Compound	System	Functional	Remark	Result
clean monoclinic HfO₂(001)	ordered monolayer of the phosphonic acid C10H6F17O3P (R-PO(OH)2 → RPO3H* + H*, R = 1H,1H,2H,2H-perfluorodecyl, H* on a surface anion), coverage 2.53 molecules nm⁻², 2 per surface cell	BEEF-vdW on rev-vdW-DF2 geometries	not checked against measurements; protons moved, so the layer isn't quite the equation's product; includes a rearrangement of the surface	SAM formation energy per molecule vs the unfunctionalized surface and gas-phase precursor (negative if exothermic) -3.73 eV
amorphous In-Ga oxide (In:Ga = 1:5)	Ga atom (neighbours O at 1.83, 1.85 and 1.90 Å; nearest metal Ga at 3.15 Å; 1.72 Å from the defect) at an O vacancy (charge +1; the missing O was bonded to 3 Ga; nearest metals Ga at 1.7 Å, Ga at 1.8 Å, Ga at 2.3 Å, Ga at 2.7 Å and Ga at 3.4 Å)	LAK on r²SCAN geometries	not checked against measurements; a learned potential made the glass; the structure isn't a minimum in HSE06; the isotropic part lacks core polarization; this form is never the stable one in HSE06	isotropic ⁶⁹Ga hyperfine interaction A_iso 709 MHz; smallest-magnitude principal component of the ⁶⁹Ga HFC tensor 665 MHz; ⁶⁹Ga hyperfine tensor eigenvalue of second-largest magnitude 668 MHz; ⁶⁹Ga HFC tensor principal value of greatest magnitude 793 MHz